As2Ca4O(100) in I-42d, no. 122; r2SCAN+rVV10 (remark: may be polar); surface formation energy 1.01 J m-2
O8Sr2Ti2Zr in P1, no. 1; DFT-r2SCAN; calculated minimum direct band gap 2.73 eV
Mg3WN4 in Cm; DFT-HSE06; calculated minimum direct band gap 4.26 eV; calculated Eg (with SOC) 4.26 eV; density 5.04 g/cm³; formation energy with respect to competing phases 29 meV atom⁻¹
Mg3Tl2Sn3As8 in P-42m; r2SCAN+rVV10; mean atomic volume 28.1 Å³ per atom
BaSrPt in F-43m; r2SCAN+rVV10; density 6.66 g/cm³; cohesive energy 4.07 eV/atom; electronic DOS g(EF) 0.336 per eV per atom
TlCuZn14S16 in I-42m; DD-r2SCANH with spin-orbit coupling; calculated electronic band gap 2.14 eV
N4ScTi5(011) in Fddd, no. 70; DFT-PBEsol; vacuum work function 3.62 eV
Ba7Bi3 in I4/mmm, no. 139; r2SCAN+rVV10; formation energy per atom -0.85 eV/atom
Cu3Fe3Ga2Se8(110) in P-4, no. 81, slab: large; DFT-r2SCAN; r²SCAN adsorption energy of H 0.32 eV; E_ads of CO (r2SCAN) -0.83 eV; r2SCAN adsorption energy of H relative to that of CO 1.15 eV
Ag4Ga4Mg7PbSe16 in P-4, no. 81; DFT-r2SCAN; formation energy per atom -0.92 eV/atom
In2LiN2 in P63/mmc, no. 194; DFT-r2SCAN; calculated electronic band gap 0.26 eV
Cu2Pt6Zn in P-31m, no. 162; DFT-r2SCAN; G-modulus 76 GPa; Young's modulus 205 GPa